DFT results

Formula; Case; Functional; Remark; Result
amorphous InGaZnO4; "Ga atom (neighbours O at 1.83, 1.86, 1.88 and 1.89 Å; nearest metal Ga at 3.10 Å; 2.83 Å from the defect) at interstitial H (charge 0; as H on metal; nearest metals Zn at 1.8 Å, Ga at 2.5 Å, Ga at 2.6 Å, Ga at 2.8 Å and Zn at 2.9 Å)"; LAK on r2SCAN geometries; "a learned potential made the glass; the structure isn't a minimum in HSE06; the isotropic part lacks core polarization; this form is never the stable one in HSE06"; "⁶⁹Ga Fermi-contact hyperfine constant -23.1 MHz; gallium-69 principal hyperfine value of least magnitude -22.3 MHz; intermediate-magnitude principal value of the ⁶⁹Ga hyperfine tensor -22.5 MHz; principal ⁶⁹Ga HFCC (largest in magnitude) -24.7 MHz"
amorphous SiO2 with 4.1 OH per nm²; "reaction [C5H9O2]* + Mo(CO)6 → [C5H9O2]Mo(CO)5* + CO at a full inhibitor layer of pivalic acid (bound by tBuCOOH + OH* → C5H9O2* + H2O; 2.8 per nm²), less one molecule per cell,, 1.45 nm² cell, gas at 10 Pa"; transition-state theory on r2SCAN+rVV10; "not checked against measurements; an unconfirmed saddle; one patch of a glass that a learned potential made; the slab has a lower form; with estimated vibrations"; "Ea(from adsorbed state, 250 °C) in the Arrhenius rate law 1.31 eV; log10 of the prefactor of the reaction from the adsorbed state in s⁻¹ at 250 °C 12.7; log10 of the first-order rate constant for reaction of the adsorbed species, in s⁻¹, at 250 °C 0.1; base-10 logarithm of the reverse rate coefficient in s⁻¹ at 250 °C 8.9; log10 of the reactive sticking coefficient at 250 °C -11.0"